First-principles data

| compound | symmetry | case | theory | remark | result |
|---|---|---|---|---|---|
| wurtzite AlN | P63mc | Ti on Al's site, net spin 1 μB at charge 0 and 2 μB at charge -1 | DFT (r2SCAN) | - | ΔQ in the one-dimensional configuration coordinate diagram (0/-1) 1.19 amu^½ Å; max. atomic displacement, 0/-1 0.12 Å |
| Re(0001) with a terrace F coverage of 8.6 nm⁻² | - | etch step *ReF4 + *F → ReF5(g) (the Re is an adatom, and takes F from the terrace), A = 1.05 nm² per surface cell | transition-state theory on RPBE//r2SCAN+rVV10 | not checked against measurements; the products lie above the transition state; the reference surface relaxed to a lower form; the surface rearranged as it relaxed | log10 of the rate constant for crossing the barrier (in s⁻¹) at 25 °C 2.7; log10 of the rate constant for crossing the barrier (in s⁻¹) at 250 °C 6.8; log10 of the rate constant for crossing the barrier (in s⁻¹) at 600 °C 8.9 |
| clean wurtzite ZnO(10-10) | - | surface Zn atom (bonded to 3 O, and to N of the adsorbate; 0.3 Å above the adsorbate-free surface's top heavy atom) beside the adsorbed product of the step SiH3* → SiH2* + H* (earlier: SiH3(NiPr2) dissociates at its bond to NiPr2), at a coverage of 0.75/nm² | r2SCAN ΔSCF on r2SCAN+rVV10 geometries | its lab check passed, but had no case like this; its calibration, in a metal, may not carry over; the product may have lower forms | Zn 2p3/2 binding energy (referenced to the vacuum level of the adsorbate-free surface, calibrated to one measured line) 1026.92 eV |
| Ge(110) with one H on each top Ge atom | - | etch step (*Ge)(*GeH)2GeCl + Cl2(g) → (*GeH)2GeCl2 + *GeCl (Cl2 breaking the Ge-Ge back bond), A = 1.36 nm² per surface cell | ωB97M-V//r2SCAN+rVV10 | not checked against measurements | reaction energy relative to the separated reactants -2.13 eV |
| surface-fluorinated (-111)-oriented monoclinic HfO2 (fluorine areal density 18.3 nm⁻²) | - | C atom (bonded to 2 C and F; one of 2 alike) of intact adsorbed hexafluorobutadiene, at a coverage of 0.76/nm² | PBEsol ΔSCF on r2SCAN+rVV10 geometries | not checked against measurements; the surface is metastable, as it has a lower form | shift in C 1s binding energy relative to the C with 2 C and F neighbours in gaseous C4F6 -0.60 eV |
| zinc-blende ZnS | F-43m | interstitial Pt, with the pure elements as reservoirs | rev-vdW-DF2 with HSE06 band edges | a lower state may be missing; not checked against measurements | ΔHf (EF = E_VBM + Eg/2) 2.58 eV; lowest-formation-energy charge state at midgap 0.00 e |
| an O vacancy with 2 N in place of 2 O beside it near the interface of amorphous Al2O3 on ZnO(11-20) | - | 0.5 Å into the amorphous Al2O3 from interface 1 | HISS | one site in one model; the glass itself may hold the carrier; a nearby site is lower; a lower state of another sort isn't counted; the same calculation in HSE06 missed its lab check | +2/+1 CTL relative to the ZnO VBM 0.72 eV |
| amorphous Ga2O3 | - | O atom (bonded to 3 Ga; 2.73 Å from the defect) at interstitial H (charge +1; as a hydroxyl; nearest metals Ga at 2.4 Å, Ga at 2.4 Å, Ga at 2.5 Å, Ga at 2.5 Å and Ga at 2.6 Å) | DFT (r2SCAN) | not checked against measurements; a learned potential made the glass; without the cell's charged background, about 0.2 eV higher per unit of positive charge; with the core hole its sign may differ | initial-state O 1s core-level shift (CLS) from the mean O binding energy in the defect-free film -0.21 eV; initial-state chemical shift of the O 1s XPS binding energy from the same atom's defect-free value 0.40 eV |
| wurtzite GaN | P63mc | interstitial Ta, charge +3, no free-carrier scattering, 1e20 defects/cm³, averaged over directions | r2SCAN + T-matrix and Boltzmann transport | this method missed its lab check on dopants that give free carriers; the defect's scattering is probably a little low | phonon heat conductivity at a temperature of 200 K 60.1 W/m-K; phonon heat conductivity at a temperature of 400 K 41.5 W/m-K; phonon heat conductivity at a temperature of 600 K 33.9 W/m-K |
| a 3-atom Co cluster on Si(111), with one CH3 on each top Si atom | - | unreacted with the surface | r2SCAN+rVV10 | this method missed its lab check; may include a change of the surface itself; an atom lies within the surface; the lowest form lies wholly beneath the top layer; the two forms lie at unlike depths, so it's no preference of shape; the flat form isn't level | energy difference between heaped or upright and flat-lying structures (former minus latter) 3.22 eV |
| ZB Zn0.67Mg0.33O:Na (Na on 8.33% of cation sites, compensating V_O on 4.17% of O sites) | - | no applied stress, one SQS realization with cell contents Zn28Mg16Na4O46 | HSE06 on r2SCAN+rVV10 geometries | this method missed its lab check | computed bandgap energy (counting any defect levels) 2.8 eV |
| SiC (carborundum) | F-43m | substitutional B on the Si site at the Si-core 30° Shockley partial, Burgers vector 1/6⟨112⟩, line along ⟨110⟩, glide plane (111), core structure: glide set, with its core atoms paired along the line, one defect per 12.3 Å of line | HSE06 on r2SCAN geometries | not checked against measurements | lowest-formation-energy charge state in the dislocation core, EF at midgap 1 e; ground-state charge of the defect in bulk material away from the dislocation, EF at the middle of the band gap -1 e; +1/0 charge-state transition energy at the dislocation core, referenced to the bulk valence band edge 1.88 eV; 0/-1 charge-state transition energy at the dislocation core, referenced to the bulk valence band edge 1.89 eV; charge transition level ε(0/-1) in the bulk, relative to the VBM 0.39 eV |